DFT results

r2SCAN predicts that a pair of substitutional vanadium (replacing copper) and interstitial oxygen atoms in Cu (Fm-3m) (separated by 4.09 Å, 1 host atom adjacent to both, 6 Cu around O, 108-site supercell) has a minimum O-Cu distance of 1.95 angstrom.